We ran HSE06 on PdAuF6 (space group P21/c) and found that its sizes of the largest moments within atomic spheres (Au) is 0.59 μB.
We ran r2SCAN on CaMgY (space group P4/nmm) and found that its volume is 33 Å³/atom.
We ran r2SCAN on AgCaSrZn (space group Amm2) and found that its colour CIELAB (L*) is 86, its colour CIELAB (a*) is -1, its colour CIELAB (b*) is 7 and its colour CIELAB (C*) is 7.
We ran r2SCAN+rVV10 on CrTe2Tl (space group P-3m1) and found that its plasma frequency is 1.53 eV, its rms Fermi velocity is 4.15 ×10⁵ m/s, its resistivity times mean free path is 98.0 ×10⁻¹⁶ Ω m², its lowest plasma frequency is 1.31 eV, its highest plasma frequency is 1.64 eV and its resistivity times mean free path along best axis is 79.1 ×10⁻¹⁶ Ω m².